| Formula | Symmetry | Functional | Remark | E − E(Pca21) [meV per atom] |
|---|---|---|---|---|
| CoAsS | P2_13, cubic | r2SCAN meta-GGA | - | 4.82 |
| CoPS | P2_1/c, monoclinic | mBEEF | doubtful: it includes the strain energy of another functional's geometry | -7.83 |